Computed values

Task: estimate the PBE with harmonic solubility and trapping result for H in the W matrix with 20 ppm Ti solute at a temperature of 270 °C.
Answer: log10 of the apparent solubility constant in mol/(m³ Pa^(1/2)) -9.51

Task: estimate the PBE with harmonic solubility and trapping result for H in the Al matrix with 1000 ppm Y solute at a temperature of 150 °C.
Answer: log10 of the apparent solubility constant in mol/(m³ Pa^(1/2)) -8.20